HSE06 on r2SCAN geometries run on amorphous InGaZnO4 of low density (4.75 g/cm³), O atom (bonded to 1 Ga and 3 Zn at 1.84 to 2.07 Å), defect-free, quenched sample 3 (remark: such values missed their lab check; a learned potential made the glass) finished: NQCC C_Q for ¹⁷O = 3.00 MHz